First-principles data

We ran HSE06-D3(BJ)//r2SCAN+rVV10 with a CCSD(T) cluster correction on the etch step (*O)2SiF2 + H2S(g) → (*O)SiF2(SH) + *OH (H2S breaking the Si-O back bond; once the site has reacted with 1 HF) on a-SiO2 (4.1 OH/nm²) (Si site, starting coordination 2 F (1.57, 1.58 Å) + 2 O (1.60, 1.61 Å), rupture of the 1.61 Å bond, lateral cell area 1.45 nm²) (remark: not checked against measurements; one patch of a glass that a learned potential made; one site of one small amorphous model; the surface is metastable, as it has a lower form) and found that its E_ads = E(surface + reactant) − E(surface) − E(reactant) is -0.41 eV and its product energy relative to the separated reactants is 0.41 eV. We ran r2SCAN with a full core hole on an O atom (neighbours Zn at 1.97 Å (which has 4 O), Zn at 2.03 Å (4 O), In at 2.11 Å (6 O), In at 2.19 Å (6 O)) in non-crystalline InGaZnO4 (melt-quench model no. 1, without defects, 1 eV smearing, energy calibration from the experimental ZnO peak position) (remark: such values missed their lab check; a learned potential made the glass) and found that its oxygen K-edge XAS onset (0.25 Mb cross-section threshold) is 531.56 eV, its O K-edge XAS centroid (528–548 eV) is 538.67 eV, its X-ray absorption peak energy Ep (O K edge, 1st of 3 peaks) is 533.8 eV, its O K-edge absorption peak energy (2nd of 3 peaks) is 539.0 eV and its oxygen K-edge NEXAFS peak position (3rd peak out of 3) is 542.3 eV. We ran rev-vdW-DF2//r2SCAN+rVV10 on MoOCl4 adsorbed on pristine amorphous HfO2 (1.19 nm² of surface per supercell) (remark: this method missed its lab check on desorption; one patch of a glass that a learned potential made; the adsorbed molecule has a nearly broken bond) and found that its adsorption energy for molecular (undissociated) adsorption, negative if favourable is -2.39 eV. We ran ωB97M-V//r2SCAN+rVV10 on the reaction Si3H8(g) + H* → SiH3* + Si2H6(g) (exchange with a surface group; the molecule's Si atom gives one of its own H atoms to the leaving group, and takes the surface's) at a surface Si atom on H-covered Si(111) (slab model with a 1.15 nm² lateral cell) (remark: not checked against measurements; a higher saddle may lie on the way) and found that its barrier height referenced to the adsorbed state is 1.78 eV, its ETS relative to separated reactants is 1.38 eV, its Eb,rev referenced to the adsorbed products is 2.01 eV and its overall energy barrier including desorption (largest rise from any state to a later one) is 1.78 eV. We ran r2SCAN+rVV10 on a surface Ru atom (bonded to 9 Ru, and to N of the adsorbate; 0.1 Å above the adsorbate-free surface's top heavy atom; one of 3 alike) beside the adsorbed product of the step NMe2* → NMe* + CH3* (earlier: NMe2 is adsorbed alone) on bare Ru(0001) surface (0.99 nm⁻² coverage) (remark: the product may have lower forms) and found that its shortest Ru–Ru bond is 2.59 Å, its max. Ru-Ru bond distance is 2.84 Å and its interatomic distance of the Ru-N bond (substrate to adsorbate) is 2.01 Å.